First-principles data

intermetallic Ta₅Ag₃ (space group C2/m), +0.8% biaxial strain in the (010) plane | r²SCAN | density of states within about 0.2 eV of the Fermi energy: 0.807 states/eV per atom | ΔE vs. the undeformed cell: 1.964 meV per atom | direction-averaged in-plane stress σ_ip (positive for tension): 2.138 GPa
WNi4 (space group I4/m), -1.5% biaxial strain in the (110) plane | PBEsol | density of states within about 0.2 eV of the Fermi energy: 0.883 states/eV per atom | ΔE vs. the undeformed cell: 6.556 meV per atom | direction-averaged in-plane stress σ_ip (positive for tension): -6.259 GPa
intermetallic RuNi₂Pt₂Pd (space group P4/mmm), +2% biaxial strain in the (001) plane | LDA | density of states within about 0.2 eV of the Fermi energy: 1.625 states/eV per atom | spin polarisation near the Fermi level: -32.11 % | largest single-site spin moment (m_max): 0.439 Bohr magnetons
Nb₂FeCoNi₂GaAl (space group Pmm2) | r²SCAN | density of states within about 0.2 eV of the Fermi energy: 0.475 states/eV per atom | spin polarisation near the Fermi level: -44.01 % | largest single-site spin moment (m_max): 1.679 Bohr magnetons
zirconium gallium phosphide Zr₆GaP₂ (space group P6̄2m), +3% biaxial strain in the (0001) plane, other dimensions held | MVS | density of states within about 0.2 eV of the Fermi energy: 0.294 states/eV per atom
intermetallic Au₂CuIn (space group P4/mmm), on the lattice of Ni2CuIn | PBEsol | density of states within about 0.2 eV of the Fermi energy: 0.244 states/eV per atom
Zr₄PSe₅ (space group C2/m), +1.6% biaxial strain in the (001) plane | HSE06 | density of states within about 0.2 eV of the Fermi energy: 0.247 states/eV per atom | ΔE vs. the undeformed cell: 5.880 meV per atom | direction-averaged in-plane stress σ_ip (positive for tension): 2.479 GPa
Ga2Al2N3P (space group R3m) | r²SCAN | density of states within about 0.2 eV of the Fermi energy: 0.072 states/eV per atom
intermetallic Ru₆PtPd (space group Fm3̄m) | PBEsol | density of states within about 0.2 eV of the Fermi energy: 1.065 states/eV per atom
SrAlGe (space group P-6m2) | PBEsol | density of states within about 0.2 eV of the Fermi energy: 0.409 states/eV per atom | Fermi velocity averaged over the Fermi surface: 5.994 10⁵ m/s
Cu₂HgGeSe₃Te (space group Cm), +1.2% uniaxial strain along [010] | r²SCAN | density of states within about 0.2 eV of the Fermi energy: 0.051 states/eV per atom | ΔE vs. the undeformed cell: 0.605 meV per atom | longitudinal stress in uniaxial tension (+) or compression (−): 0.719 GPa
Ni3Fe (space group I4/mmm) | PBEsol | density of states within about 0.2 eV of the Fermi energy: 0.998 states/eV per atom | Fermi velocity averaged over the Fermi surface: 2.406 10⁵ m/s | spin polarisation near the Fermi level: -66.01 % | G_H: 107.8 GPa | E_VRH: 278.9 GPa | elastic stiffness c11: 310.2 GPa
Fe5Pb (space group P4/mmm) | LDA (VWN) | density of states within about 0.2 eV of the Fermi energy: 0.969 states/eV per atom | spin polarisation near the Fermi level: -38.43 % | largest single-site spin moment (m_max): 2.606 Bohr magnetons
intermetallic Ru₄CuNi (space group P3m1) | HSE06 | density of states within about 0.2 eV of the Fermi energy: 0.608 states/eV per atom
intermetallic WMo₂Ru₂ (space group I4mm) | r²SCAN | density of states within about 0.2 eV of the Fermi energy: 0.888 states/eV per atom
Mo (space group Im-3m), -2.25% biaxial strain in the (111) plane, other dimensions held | PBEsol | density of states within about 0.2 eV of the Fermi energy: 0.603 states/eV per atom | Fermi velocity averaged over the Fermi surface: 8.377 10⁵ m/s | ΔE vs. the undeformed cell: 33.67 meV per atom | direction-averaged in-plane stress σ_ip (positive for tension): -15.72 GPa
intermetallic Ni₂Ag₂Sn₃ (space group Amm2) | r²SCAN | density of states within about 0.2 eV of the Fermi energy: 0.486 states/eV per atom
lanthanum platinum aluminum oxide LaPtAlO₆ (space group P312) | vdW-DF3-opt1 | density of states within about 0.2 eV of the Fermi energy: 0.888 states/eV per atom
barium lanthanum titanium nitride BaLaTi₂N₅ (space group P4/mmm), +0.5% uniaxial strain along [001] | r²SCAN | density of states within about 0.2 eV of the Fermi energy: 0.582 states/eV per atom | ΔE vs. the undeformed cell: 0.183 meV per atom | longitudinal stress in uniaxial tension (+) or compression (−): 0.979 GPa
Ta3VCo2 (space group Fmm2), +1% uniaxial strain along [001] | PBEsol | density of states within about 0.2 eV of the Fermi energy: 0.912 states/eV per atom | ΔE vs. the undeformed cell: 0.900 meV per atom | longitudinal stress in uniaxial tension (+) or compression (−): 1.939 GPa
ruthenium iridium cobalt silicide Ru₄IrCoSi₂ (space group P4̄m2) | v2-sregTM | density of states within about 0.2 eV of the Fermi energy: 0.926 states/eV per atom | spin polarisation near the Fermi level: -14.71 % | largest single-site spin moment (m_max): 1.307 Bohr magnetons
barium lead tantalum oxide BaPbTa₂O₆ (space group P4/mmm) | WC | density of states within about 0.2 eV of the Fermi energy: 0.342 states/eV per atom
CaSb2RuO6 (space group R3), -4.5% uniaxial strain along [0001], other dimensions held | r²SCAN | density of states within about 0.2 eV of the Fermi energy: 0.243 states/eV per atom | spin polarisation near the Fermi level: -99.74 % | largest single-site spin moment (m_max): 1.385 Bohr magnetons
intermetallic Ru₃CoPtNi (space group P4mm), on the lattice of Fe3CoPtNi | AM05 | density of states within about 0.2 eV of the Fermi energy: 1.213 states/eV per atom | spin polarisation near the Fermi level: -6.97 % | largest single-site spin moment (m_max): 0.924 Bohr magnetons
As2Sb2Te3 (space group R-3m) | mBEEF (remark: doubtful) | density of states within about 0.2 eV of the Fermi energy: 0.111 states/eV per atom
HfTi4MoSi4 (space group P4/m) | LDA+SOC | density of states within about 0.2 eV of the Fermi energy: 0.489 states/eV per atom
LaPtGa2 (space group Cmcm) | BEEF-vdW | density of states within about 0.2 eV of the Fermi energy: 0.683 states/eV per atom
intermetallic ScCu₂Ga₄ (space group I4/mmm), at 8 GPa | PBEsol | density of states within about 0.2 eV of the Fermi energy: 0.419 states/eV per atom
A15 V3Ge (space group Pm-3n), -1.5% uniaxial strain along [110] | r²SCAN | density of states within about 0.2 eV of the Fermi energy: 1.367 states/eV per atom | ΔE vs. the undeformed cell: 1.331 meV per atom | longitudinal stress in uniaxial tension (+) or compression (−): -2.257 GPa
V3W5 (space group Im-3m), -1.2% uniaxial strain along [111] | PBEsol | density of states within about 0.2 eV of the Fermi energy: 0.546 states/eV per atom | longitudinal stress in uniaxial tension (+) or compression (−): -3.774 GPa
Ca₂LaPt₂PdGe₃ (space group Amm2), on the lattice of Ca2LaPt2PdSn3 | r²SCAN | density of states within about 0.2 eV of the Fermi energy: 0.495 states/eV per atom | G_H: 20.13 GPa | E_VRH: 27.96 GPa | Poisson's ratio (Hill): -0.305 | polycrystalline longitudinal elastic wave velocity v_l: 2.075 km/s | S-wave velocity of the polycrystalline material: 1.630 km/s
orthorhombic perovskite SrMoO₃ (space group Imma) | WC (remark: doubtful) | density of states within about 0.2 eV of the Fermi energy: 0.386 states/eV per atom